| Crystal | Space group | Method | Result |
|---|---|---|---|
| ScTaP2 | P-3m1 | PET-MAD-S 1.6 (machine-learned potential) | atomic volume 17.5 Å^3/atom |
| SnGe8Si | Cm | PBEsol | unit-cell edge length a 13.44 Å; b 4.060 Å; cell length c 9.925 Å; mass density 5.130 g/cm^3; mean nearest-neighbour (NN) spacing 2.450 Å; β angle of the conventional unit cell 119.5 deg |
| Lu2ScAlO6 | P-6m2 | PBE | direction-averaged hole mass mh (harmonic mean) 1.617 m_0 |
| Al4P3As | I-42m | PBEsol | unit-cell edge length a 5.522 Å; cell length c 11.04 Å; mass density 2.720 g/cm^3; mean nearest-neighbour (NN) spacing 2.380 Å; shortest P nearest-neighbour distance 2.368 Å; largest P–ligand distance in the first coordination shell 2.378 Å |